Calculated properties

| Compound | Case | Theory | Remark | Result |
|---|---|---|---|---|
| aqueous cleavage of the Si-N bond of Si(OPO(OH)2)(OH)2-NHSiH3 (a cluster model of nitride in phosphoric acid) by H3PO4 | with 3 extra explicit water molecules and 1 M etchant, via an associative route | ωB97M-V/SMD//B3LYP-D4 | this method missed its lab check | ΔG_RC relative to isolated reactants (T = 25 °C) 0.5 kJ/mol; ΔG(separated reactants → TS1) for Si-O formation with 2 H transfers at 25 °C 7.7 kJ/mol; Gibbs free energy change for forming the intermediate adduct from the separated reactants at 25 °C -31.3 kJ/mol; Gibbs free energy of TS2 (Si–N bond cleavage) relative to the separated reactants at 25 °C 1.7 kJ/mol; G_rel of the product complex (25 °C, reference: infinitely separated reactants) -70.1 kJ/mol |
| the aqueous cleavage of the Si-N bond of Si(OH)3-NH2 (a cluster model of silicon nitride) by HF | 3 further explicit waters, etchant at 1 mol/L, associative path | LC-ωPBE-D3(BJ)/SMD//B3LYP-D4 | this method missed its lab check | ΔG_RC relative to isolated reactants (T = 25 °C) 1.0 kJ/mol; first transition-state free energy referenced to the reactants at infinite separation (silicon–fluorine bond formation, 25 °C) 11.3 kJ/mol; Gibbs free energy change for forming the intermediate adduct from the separated reactants at 25 °C -43.4 kJ/mol; Gibbs free energy of TS2 (Si–N bond cleavage) relative to the separated reactants at 25 °C -20.0 kJ/mol; G_rel of the product complex (25 °C, reference: infinitely separated reactants) -45.6 kJ/mol |
| aqueous cleavage of the Si-O bond of Si(OH)2-O in the ring Si(OH)2O(Si(OH)2O)3 (a cluster model of SiO2) by water | model with 3 extra explicit waters, reacting associatively in pure water | ωB97M-V/SMD//B3LYP-D4 | this method missed its lab check | ΔG_RC relative to isolated reactants (T = 25 °C) -7.9 kJ/mol; first transition-state free energy referenced to the reactants at infinite separation (silicon–oxygen bond formation, 25 °C) 40.4 kJ/mol; ΔG of the first intermediate (adduct) vs. separated reactants at 25 °C 35.9 kJ/mol; Gibbs energy ΔG of the 2nd intermediate (addition complex) relative to the infinitely separated reactants at 25 °C 71.6 kJ/mol; free energy of the third activated complex (H transfer) relative to the sum of the individual reactant free energies at 25 °C 74.0 kJ/mol; ΔG(INT3, adduct) vs. separated reactants at 25 °C 62.2 kJ/mol |
| aqueous oxidation of the Si-B bond of SiH2(OH)-BH3⁻ (a cluster model of boron-doped silicon) by H2O2 | 3 additional explicit water molecules, 1 M etchant, single-step oxidation | LC-ωPBE-D3(BJ)/SMD//B3LYP-D4 | this method missed its lab check | ΔG_RC relative to isolated reactants (T = 25 °C) 25.6 kJ/mol; Gibbs energy of the transition state relative to the separated reactants (Si-O forms, B-O forms, Si-B breaks, O-O breaks and H transfer, 25 °C) 171.1 kJ/mol; G_rel of the product complex (25 °C, reference: infinitely separated reactants) -454.6 kJ/mol |